DFT results

At the spin-polarized r2SCAN+rVV10 on geometries relaxed without spin level, the Pd/o-Hf<sub>0.5</sub>Zr<sub>0.5</sub>O<sub>2</sub>/Pd stack in short circuit ((001)-oriented Pca2_1 film, (110)-oriented metal) (8 cation planes thick, ordered alloy, fcc Pd strained to fit the film, abrupt single-domain model, polarization counted from cubic fluorite, polarized from bottom to top, with one O moved from the film's outermost layer into the electrode at the bottom interface, one per 79 Å², neutral cell) (remark: the same calculation in r2SCAN+rVV10 missed its lab check; an electrode reconstructed; the defect may be spread over several sites; includes a slide or shear of the stack) shows an energy to move that O into the electrode of 2.53 eV.
According to spin-polarized r2SCAN+rVV10 on geometries relaxed without spin, a shorted capacitor of polar (Pca21) Hf0.5Zr0.5O2 (001) between Ti-ended TiC(111) electrodes (8 cation planes thick, ordered alloy, rock-salt TiC strained to fit the film, abrupt single-domain model, polarization counted from cubic fluorite, polarized from bottom to top, with one O moved from the film's outermost layer into the electrode at the top interface, one per 79 Å², neutral cell) (remark: the same calculation in r2SCAN+rVV10 missed its lab check; an electrode reconstructed; the defect may be spread over several sites; the film became distorted at an interface) has an energy to move that O into the electrode of 0.41 eV.